DFT results

crystal & case & functional & remark & result \\
\hline
gas-phase reaction MgEt2 + NH3 → MgEt(NH2) + C2H6 & - & ωB97M(2)//PBE0-D3(BJ) & not checked against measurements & ΔrH(298 K) -91.7 kJ/mol \\
gas-phase reaction HCl + Si(OSiH3)3 → H + SiCl(OSiH3)3 & second reactant: a molecular model of an E′ centre, which is a threefold Si with an unpaired electron; surface modeled: silica & CCSD(T)//ωB97X-D3(BJ) & not checked against measurements & reaction enthalpy ΔH_r (298 K) -68.6 kJ/mol \\
gas-phase reaction Co(MeCp)(CO)2 + H2 → CoH(CO)2 + MeCpH & - & CCSD(T)//PBE0-D3(BJ) & not checked against measurements; a ground state's spin is unsure; a large T1 diagnostic & ΔrH(298 K) 288.4 kJ/mol \\
gas-phase reaction SiH3CH3 → CH4 + SiH2 & - & RPBE//PBE0-D3(BJ) & not checked against measurements & heat of reaction, ΔH, at 298 K 203.4 kJ/mol \\
gas-phase reaction InH2(SMe) → InH + MeSH & - & ωB97M-V//PBE0-D3(BJ) & not checked against measurements & ΔrH(298 K) 90.3 kJ/mol; Gibbs free energy of reaction at 298 K and 1 bar 52 kJ/mol; Gibbs free energy of reaction at 500 K and 1 bar 26 kJ/mol; Gibbs free energy of reaction at 700 K and 1 bar 0.0 kJ/mol \\
the gas-phase reaction IrF5 + SiH4 → IrHF4 + SiH3F & - & ωB97M-V//PBE0-D3(BJ) & not checked against measurements; spin-orbit coupling is treated only roughly; a ground state's spin is unsure & ΔrH(298 K) -278.3 kJ/mol; Gibbs free energy of reaction at 298 K and 1 bar -280 kJ/mol; Gibbs free energy of reaction at 500 K and 1 bar -282 kJ/mol; Gibbs free energy of reaction at 700 K and 1 bar -284 kJ/mol \\
gas-phase reaction Se(OiPr)2 + H2O → Se(OH)(OiPr) + iPrOH & - & ωB97M-V//PBE0-D3(BJ) & not checked against measurements & ΔrH(298 K) 16.5 kJ/mol; Gibbs free energy of reaction at 298 K and 1 bar 4 kJ/mol; Gibbs free energy of reaction at 500 K and 1 bar -6 kJ/mol; Gibbs free energy of reaction at 700 K and 1 bar -15 kJ/mol \\
the gas-phase ligand exchange TiI4 + SiH2Cl2 → TiClI3 + SiH2ClI & - & CCSD(T)//ωB97X-D3(BJ) & not checked against measurements & reaction enthalpy ΔH_r (298 K) 14.1 kJ/mol \\
the gas-phase reaction Al(N(CH3)2)Cl2 → AlHCl2 + CH3NCH2 & - & PBE0-D3(BJ) & not checked against measurements & heat of reaction, ΔH, at 298 K 193.1 kJ/mol; molar reaction entropy at 298 K, 1 bar 170 J/(mol K) \\
gas-phase reaction SeBr2 + H2O → SeBr(OH) + HBr & - & ωB97M-V//PBE0-D3(BJ) & not checked against measurements & ΔrH(298 K) 59.7 kJ/mol; Gibbs free energy of reaction at 298 K and 1 bar 59 kJ/mol; Gibbs free energy of reaction at 500 K and 1 bar 58 kJ/mol; Gibbs free energy of reaction at 700 K and 1 bar 56 kJ/mol \\
the gas-phase reaction WCl4 + H2 → WHCl3 + HCl & - & ωB97M-V//PBE0-D3(BJ) & not checked against measurements & ΔrH(298 K) 89.0 kJ/mol; Gibbs free energy of reaction at 298 K and 1 bar 77 kJ/mol; Gibbs free energy of reaction at 500 K and 1 bar 69 kJ/mol; Gibbs free energy of reaction at 700 K and 1 bar 60 kJ/mol \\
gas-phase reaction CF3CHO → CF3CO + H & - & optB88-vdW//PBE0-D3(BJ) & not checked against measurements & heat of reaction, ΔH, at 298 K 375.5 kJ/mol \\
gas-phase oxidative addition Pt(CH3)2(cod) + Si2H6 → Pt(SiH3)2(CH3)2(cod) & cod: 1,5-cyclooctadiene & PBE0-D3(BJ)//ωB97X-D3(BJ) & the same calculation in ωB97M-V missed its lab check on transition metals' reaction enthalpies & reaction enthalpy ΔH_r (298 K) -36.4 kJ/mol \\
gas-phase reaction SnMe3(OEt) → SnMe3(OH) + C2H4 & - & ωB97M-V//PBE0-D3(BJ) & not checked against measurements & ΔrH(298 K) 54.7 kJ/mol; Gibbs free energy of reaction at 298 K and 1 bar 6 kJ/mol; Gibbs free energy of reaction at 500 K and 1 bar -29 kJ/mol; Gibbs free energy of reaction at 700 K and 1 bar -64 kJ/mol \\
gas-phase reaction SiClI3 → SiClI2 + I & - & r²SCAN+rVV10//PBE0-D3(BJ) & - & heat of reaction, ΔH, at 298 K 264.6 kJ/mol \\
the gas-phase ligand exchange SiCl4 + Al(C2H5)3 → SiCl3CH2CH3 + Al(C2H5)2Cl & - & PBE0-D3(BJ)//ωB97X-D3(BJ) & not checked against measurements & reaction enthalpy ΔH_r (298 K) -116.2 kJ/mol \\
the gas-phase reaction RuHBr2 → RuBr + HBr & - & r²SCAN-D4//PBE0-D3(BJ) & not checked against measurements; spin-orbit coupling is treated only roughly & ΔrH(298 K) 248.8 kJ/mol \\
gas-phase reaction HfCp2Me2 + HF → HfCp2MeF + CH4 & - & ωB97M(2)//PBE0-D3(BJ) & - & ΔrH(298 K) -211.1 kJ/mol \\
the gas-phase reaction Al(C2H5)F2 → Al(CH2)F2 + CH3 & - & rev-vdW-DF2//PBE0-D3(BJ) & not checked against measurements & heat of reaction, ΔH, at 298 K 347.0 kJ/mol \\
gas-phase reaction MoF6 + Si(NH2)4 → Mo(NHSi(NH2)3)F5 + HF & second reactant: a molecular model of an amino group; surface modeled: silicon nitride & ωB97M-V//ωB97X-D3(BJ) & not checked against measurements & reaction enthalpy ΔH_r (298 K) 8.3 kJ/mol; Gibbs free energy change for the reaction at 100 °C and 1 bar 7.3 kJ/mol; Gibbs free energy change for the reaction at 200 °C and 1 bar 7.8 kJ/mol; Gibbs free energy change for the reaction at 300 °C and 1 bar 8.3 kJ/mol; Gibbs free energy change for the reaction at 400 °C and 1 bar 8.8 kJ/mol \\
gas-phase reaction Ir(thd)(chd) + NH3 → Ir(NH2)(chd) + Hthd & chd: 1,3-cyclohexadiene, thd: 2,2,6,6-tetramethyl-3,5-heptanedionato & PBE0-D3(BJ) & not checked against measurements & ΔrH(298 K) 94.9 kJ/mol; ΔS of reaction at T = 298 K and p = 1 bar 50 J/(mol K) \\
gas-phase reaction VBr4 + H2O → VBr3(OH) + HBr & - & r²SCAN-D4//PBE0-D3(BJ) & not checked against measurements & ΔrH(298 K) 14.2 kJ/mol \\
gas-phase reaction GaMe2(OiPr) + H2O → GaMe(OH)(OiPr) + CH4 & - & CCSD(T)//PBE0-D3(BJ) & not checked against measurements & ΔrH(298 K) -71.0 kJ/mol \\
the gas-phase reaction SiF4 + H2O → SiF3(OH) + HF & - & ωB97M-V//PBE0-D3(BJ) & - & ΔrH(298 K) 28.9 kJ/mol; Gibbs free energy of reaction at 298 K and 1 bar 24 kJ/mol; Gibbs free energy of reaction at 500 K and 1 bar 20 kJ/mol; Gibbs free energy of reaction at 700 K and 1 bar 16 kJ/mol \\
gas-phase protolysis Pt(MeCp)(CH3)3 + HI → Pt(CH3)3I + MeCpH & MeCpH: 1-methylcyclopentadiene & r²SCAN-D4//ωB97X-D3(BJ) & the same calculation in ωB97M-V missed its lab check on transition metals' reaction enthalpies & reaction enthalpy ΔH_r (298 K) 2.9 kJ/mol \\
the gas-phase protolysis Ir(acac)(CO)2 + CH3OH → Ir(CH3O)(CO)2 + Hacac & Hacac: acetylacetone (enol), acac: acetylacetonate & ωB97M-V//ωB97X-D3(BJ) & this method missed its lab check on transition metals' reaction enthalpies & reaction enthalpy ΔH_r (298 K) 148.5 kJ/mol; Gibbs free energy change for the reaction at 100 °C and 1 bar 133.7 kJ/mol; Gibbs free energy change for the reaction at 200 °C and 1 bar 129.8 kJ/mol; Gibbs free energy change for the reaction at 300 °C and 1 bar 125.9 kJ/mol; Gibbs free energy change for the reaction at 400 °C and 1 bar 122.1 kJ/mol \\
gas-phase reaction SiH2(NEt2)2 → SiH3(NEt2) + EtN=CHMe & - & PBE0-D3(BJ) & not checked against measurements & ΔrH(298 K) 149.0 kJ/mol; ΔS of reaction at T = 298 K and p = 1 bar 197 J/(mol K) \\
gas-phase proton-transfer reaction MoF6 + HI → MoF5I + HF & - & PBE0-D3(BJ)//ωB97X-D3(BJ) & the same calculation in ωB97M-V missed its lab check on transition metals' reaction enthalpies & reaction enthalpy ΔH_r (298 K) 29.0 kJ/mol \\
the gas-phase silylation MoH2Cp2 + SiH4 → MoH(SiH3)Cp2 + H2 & - & r²SCAN-D4//ωB97X-D3(BJ) & not checked against measurements & reaction enthalpy ΔH_r (298 K) -22.8 kJ/mol \\
the gas-phase reaction SiI4 + NH3 → SiI3(NH2) + HI & - & ωB97M-V//PBE0-D3(BJ) & - & ΔrH(298 K) 6.4 kJ/mol; Gibbs free energy of reaction at 298 K and 1 bar -1 kJ/mol; Gibbs free energy of reaction at 500 K and 1 bar -8 kJ/mol; Gibbs free energy of reaction at 700 K and 1 bar -16 kJ/mol \\
the gas-phase abstraction TiF4 + CH3 → TiF3 + CH3F & - & ωB97M-V//ωB97X-D3(BJ) & this method missed its lab check on transition metals' reaction enthalpies & reaction enthalpy ΔH_r (298 K) 70.6 kJ/mol; Gibbs free energy change for the reaction at 100 °C and 1 bar 62.6 kJ/mol; Gibbs free energy change for the reaction at 200 °C and 1 bar 61.2 kJ/mol; Gibbs free energy change for the reaction at 300 °C and 1 bar 60.1 kJ/mol; Gibbs free energy change for the reaction at 400 °C and 1 bar 59.4 kJ/mol \\
gas-phase reaction MoO2Br2 + Si(OCH3)(OSiH3)3 → MoO2(CH3O)Br + SiBr(OSiH3)3 & second reactant: a molecular model of a methoxy group; surface modeled: silica & r²SCAN-D4//ωB97X-D3(BJ) & not checked against measurements & reaction enthalpy ΔH_r (298 K) 32.0 kJ/mol \\